## the aqueous cleavage of the Ti-O bond of Ti(OH)F2-OTi(OH)3 (a cluster model of TiO2) by H3PO4, 3 further explicit waters, etchant at 1 mol/L, a path on which the metal first binds the new group
LC-ωPBE-D3(BJ)/SMD//B3LYP-D4 results
remark: this method missed its lab check; includes the metal's uptake of water; the metal may hold too few waters; forms with a further bridge, which can be much lower, were left out
Gibbs free energy of the third intermediate (bond intact, new non-water ligand on the metal) relative to the separated reactants at 25 °C: -43.6 kJ/mol
TS4 Gibbs energy ΔG referenced to the separate reactants at 25 °C (Ti–O bond rupture): -0.9 kJ/mol
Gibbs free energy of the product complex relative to the separated reactants at 25 °C: -25.5 kJ/mol

## cleavage of the Si–O bond by aqueous H₂F₃⁻ in the Si(OSiH₃)F₂-OSiH₃ cluster model of SiO₂, extra explicit waters: 3, etchant: 1 M, mechanism: associative
LC-ωPBE-D3(BJ)/SMD//B3LYP-D4 results
remark: this method missed its lab check
ΔG(INT3, adduct) vs. separated reactants at 25 °C: 6.3 kJ/mol

## Si-O hydrolysis in Si(NH₂)₂(OH)-OSiH₃ (SiON cluster model, aqueous, NH₃-assisted), extra explicit waters: 3, etchant: 1 M, mechanism: associative
PBE0-D3(BJ)/SMD//B3LYP-D4 results
remark: this method missed its lab check
ΔG(INT3, adduct) vs. separated reactants at 25 °C: -7.8 kJ/mol
ΔG_TS4 relative to the sum of the isolated reactants (transfer of 2 H, T = 25 °C): 23.3 kJ/mol
G(INT4, adduct) − G(separated reactants) at 25 °C: 10.2 kJ/mol
Gibbs energy of the fifth transition state relative to the separated reactants (Si-O forms, 25 °C): 59.2 kJ/mol
ΔG of the fifth intermediate (adduct) vs. separated reactants at 25 °C: -9.9 kJ/mol
Gibbs energy ΔG of transition state 6 (silicon–oxygen bond cleavage) at 25 °C referenced to the reactants at infinite separation: 49.7 kJ/mol

## acid-hydrolytic rupture of the Si–N linkage of Si(NH₂)₂(OH)-NHSiH₃ (a molecular model of silicon nitride) by H₃O⁺ in aqueous media, etchant 1 mol dm⁻³, 1 additional explicit solvent water, associative mechanism
r2SCAN-D4/SMD//B3LYP-D4 results
remark: this method missed its lab check; with so few waters the separated reactants lie too high, so the etchant seems too reactive
ΔG(INT3, adduct) vs. separated reactants at 25 °C: -70.6 kJ/mol
TS4 Gibbs energy ΔG referenced to the separate reactants at 25 °C (Si–N bond rupture): -53.2 kJ/mol
Gibbs free energy of the product complex relative to the separated reactants at 25 °C: -134.2 kJ/mol

## aqueous Si–N bond cleavage in Si(NHSiH₃)₂(NH₂)-NHSiH₃ (Si3N4 cluster model) by H2O with the assistance of NH₃, extra explicit waters: 3, etchant: 1 M, mechanism: associative
r2SCAN-D4/SMD//B3LYP-D4 results
remark: this method missed its lab check
ΔG(INT3, adduct) vs. separated reactants at 25 °C: 46.8 kJ/mol
G(INT4, adduct) − G(separated reactants) at 25 °C: 35.7 kJ/mol
free-energy difference at 25 °C (fifth transition state, with Si–N cleavage, minus separated reactants): 40.1 kJ/mol
Gibbs free energy of the product complex relative to the separated reactants at 25 °C: -26.3 kJ/mol

## the aqueous cleavage of the Zr-O bond of Zr(OH)3-OZr(OH)3 (a cluster model of ZrO2) by HF2⁻, no further explicit waters, etchant at 1 mol/L, a path on which the metal first binds the new group
r2SCAN-D4/SMD//B3LYP-D4 results
remark: this method missed its lab check; includes the metal's uptake of water; the metal may hold too few waters; with so few waters the separated reactants lie too high, so the etchant seems too reactive; forms with a further bridge, which can be much lower, were left out
Gibbs free energy of the third intermediate (bond intact, new non-water ligand on the metal) relative to the separated reactants at 25 °C: -99.2 kJ/mol
TS4 Gibbs energy ΔG referenced to the separate reactants at 25 °C (Zr–O bond rupture): -53.9 kJ/mol
Gibbs free energy of the product complex relative to the separated reactants at 25 °C: -67.1 kJ/mol

## reaction of H₂O₂ with Hf(OH)₂F–OHf(OH)₃ (model compound for HfO₂) in water that cleaves the Hf–O linkage but not the reagent's O–O bond, with 3 extra explicit water molecules and 1 M etchant, route where the new group first attaches to the metal
r2SCAN-D4/SMD//B3LYP-D4 results
remark: this method missed its lab check; includes the metal's uptake of water; the metal may hold too few waters; forms with a further bridge, which can be much lower, were left out
Gibbs free energy of the third intermediate (bond intact, new non-water ligand on the metal) relative to the separated reactants at 25 °C: -134.1 kJ/mol
TS4 Gibbs energy ΔG referenced to the separate reactants at 25 °C (Hf–O bond rupture): -77.5 kJ/mol
Gibbs free energy of the product complex relative to the separated reactants at 25 °C: -97.1 kJ/mol

## cleavage of the Si–O bond by aqueous OH⁻ in the SiF₃-OSi(OH)₃ cluster model of SiO₂, extra explicit waters: 6, etchant: 1 M, mechanism: associative
ωB97M-V/C-PCM//B3LYP-D4 results
remark: this method missed its lab check
ΔG(INT3, adduct) vs. separated reactants at 25 °C: -67.7 kJ/mol
G(INT4, adduct) − G(separated reactants) at 25 °C: -24.1 kJ/mol
ΔG of the fifth intermediate (adduct) vs. separated reactants at 25 °C: -47.8 kJ/mol
Gibbs free energy of the product complex relative to the separated reactants at 25 °C: -75.1 kJ/mol

## wet chemical oxidation of the Al-As bond in AlAs (cluster model AlCl₂(H₂O)-AsH₂) by aqueous H₂O₂, 3 extra explicit H2O, [etchant] = 1 M, multistep oxidation pathway
PBE0-D3(BJ)/SMD//B3LYP-D4 results
remark: this method missed its lab check; includes the metal's uptake of water; the metal may hold too few waters
Gibbs free energy of the third intermediate (bond intact, new non-water ligand on the metal) relative to the separated reactants at 25 °C: -32.4 kJ/mol
Gibbs energy of the fourth transition state relative to the separated reactants (As-O forms, Al-As breaks and O-O breaks, 25 °C): 28.0 kJ/mol
Gibbs free energy of the product complex relative to the separated reactants at 25 °C: -391.0 kJ/mol

## reaction of H₂O₂ with MoO₂(OH)–OMoO₂OH (model compound for MoO₃) in water that cleaves the Mo–O linkage but not the reagent's O–O bond, with 3 extra explicit water molecules and 1 M etchant, route where the new group first attaches to the metal
LC-ωPBE-D3(BJ)/SMD//B3LYP-D4 results
remark: this method missed its lab check; includes the metal's uptake of water; the metal may hold too few waters; forms with a further bridge, which can be much lower, were left out
Gibbs free energy of the third intermediate (bond intact, new non-water ligand on the metal) relative to the separated reactants at 25 °C: 4.1 kJ/mol
TS4 Gibbs energy ΔG referenced to the separate reactants at 25 °C (Mo–O bond rupture): 37.1 kJ/mol
Gibbs free energy of the product complex relative to the separated reactants at 25 °C: 7.9 kJ/mol

## cleavage of the Si–N bond of the silicon nitride cluster model Si(NH₂)₂(OH)-NHSiH₃ by H₃PO₄ in aqueous solution, extra explicit waters: 6, etchant: 1 M, mechanism: associative
LC-ωPBE-D3(BJ)/SMD//B3LYP-D4 results
remark: this method missed its lab check
ΔG(INT3, adduct) vs. separated reactants at 25 °C: -48.6 kJ/mol
G(TS4) − G(separated reactants) for H transfer at 25 °C: -45.2 kJ/mol
G(INT4, adduct) − G(separated reactants) at 25 °C: -45.8 kJ/mol
Gibbs free energy of the fifth transition state (2 H transfers) relative to the separated reactants at 25 °C: -39.6 kJ/mol
ΔG of the fifth intermediate (adduct) vs. separated reactants at 25 °C: -81.7 kJ/mol
Gibbs energy ΔG of transition state 6 (silicon–nitrogen bond cleavage) at 25 °C referenced to the reactants at infinite separation: -54.3 kJ/mol

## the aqueous cleavage of the Si-N bond of SiF3-NHSiH3 (a cluster model of silicon nitride) by water, 2 further explicit waters, in pure water, associative path
DLPNO-CCSD(T)/CBS//B3LYP-D4 plus ωB97M-V/SMD solvation results
remark: this method missed its lab check
ΔG(INT3, adduct) vs. separated reactants at 25 °C: 30.1 kJ/mol
G(TS4) − G(separated reactants) for H transfer at 25 °C: 37.8 kJ/mol
G(INT4, adduct) − G(separated reactants) at 25 °C: -12.9 kJ/mol
Gibbs free energy of the product complex relative to the separated reactants at 25 °C: -36.6 kJ/mol

## combined attack by H₃PO₄(aq) and H₃O⁺(aq) on the SiON model cluster Si(OSiH₃)(NH₂)₂-NHSiH₃ with rupture of the Si–N bond, associative route in 1 M pre-associated etchant with 3 extra explicit solvent waters
ωB97M-V/SMD//B3LYP-D4 results
remark: this method missed its lab check
ΔG(INT3, adduct) vs. separated reactants at 25 °C: -62.5 kJ/mol
TS4 Gibbs energy ΔG referenced to the separate reactants at 25 °C (Si–O bond rupture): -39.4 kJ/mol
G(INT4, adduct) − G(separated reactants) at 25 °C: -61.3 kJ/mol
ΔG(TS5) vs. separated reactants (H transfer, 25 °C): -58.3 kJ/mol
ΔG of the fifth intermediate (adduct) vs. separated reactants at 25 °C: -59.9 kJ/mol
Gibbs energy of the sixth transition state relative to the separated reactants (Si-O forms, 25 °C): -34.4 kJ/mol

## bond-cleaving attack of HF, accompanied by H₃PO₄, on the Si–N bond of the Si3N4 cluster model Si(NH₂)(OH)₂-NH₂ in water, associative route in 1 M pre-associated etchant with 3 extra explicit solvent waters
PBE0-D3(BJ)/SMD//B3LYP-D4 results
remark: this method missed its lab check
ΔG(INT3, adduct) vs. separated reactants at 25 °C: -84.9 kJ/mol
TS4 Gibbs energy ΔG referenced to the separate reactants at 25 °C (Si–N bond rupture): -38.8 kJ/mol
Gibbs free energy of the product complex relative to the separated reactants at 25 °C: -113.5 kJ/mol

## the aqueous cleavage of the Si-N bond of SiF3-NHSi(NH2)3 (a cluster model of silicon nitride) by HF, 3 further explicit waters, etchant at 1 mol/L, associative path
LC-ωPBE-D3(BJ)/SMD//B3LYP-D4 results
remark: this method missed its lab check
ΔG(INT3, adduct) vs. separated reactants at 25 °C: -69.9 kJ/mol
TS4 Gibbs energy ΔG referenced to the separate reactants at 25 °C (Si–N bond rupture): -55.9 kJ/mol
Gibbs free energy of the product complex relative to the separated reactants at 25 °C: -66.9 kJ/mol